Calculated properties

zinc blende Si0.5Ge0.5(110) slab, 4.0 Å layer with hydrogen surface passivation by GGA-PBE => computed electronic band gap 2.16 eV; vs experimental value: Si0.5Ge0.5 (alloy, amorphous): optical gap 1.43 eV (film, hydrogenated a-Si,Ge:H, about 50 at.% Ge, magnetron sputtered, Tauc plot)
AlBN2, (11-20) film, about 9 Å thick ({110} on the underlying cubic axes), with As for the outermost N by HSE06@PBE => computed electronic band gap 2.54 eV
Ba2CaB2O6 (space group C2/m) by HSE06@PBE => computed electronic band gap 6.01 eV
ordered chalcopyrite SnZnP2 by GGA-PBEsol => computed electronic band gap 0.80 eV; vs experimental value: band gap 1.66 eV (chalcopyrite, at Γ)